hybrid DFT (HSE06) run on 2H-CuScO2, temperature: 300 finished: BTE-calculated κ_latt in the direction of easiest heat flow at 300 K (DFT-HSE06) = 49.39 W/m-K, average isotopically pure lattice thermal conductivity at 300 K (BTE, HSE06) = 33.17 W/m-K, 4ph share of the total scattering rate of heat-carrying phonons at 300 K (HSE06 phonon BTE) = 8.3 %, HSE06 BTE mean free path Λ_50 at 50% thermal conductivity accumulation at 300 K = 136.1 nm, κ_ph(300 K) along a from HSE06 Boltzmann transport calculations = 23.75 W/m-K, bb component of the lattice thermal conductivity tensor at 300 K (BTE with HSE06 force constants) = 23.75 W/m-K
hybrid DFT (HSE06) run on NaCuO2 in Pnnm, no. 58, temperature: 300 finished: BTE-calculated κ_latt in the direction of easiest heat flow at 300 K (DFT-HSE06) = 32.95 W/m-K, average isotopically pure lattice thermal conductivity at 300 K (BTE, HSE06) = 13.80 W/m-K, 4ph share of the total scattering rate of heat-carrying phonons at 300 K (HSE06 phonon BTE) = 18.4 %, HSE06 BTE mean free path Λ_50 at 50% thermal conductivity accumulation at 300 K = 14.8 nm, κ_ph(300 K) along a from HSE06 Boltzmann transport calculations = 3.18 W/m-K, bb component of the lattice thermal conductivity tensor at 300 K (BTE with HSE06 force constants) = 4.89 W/m-K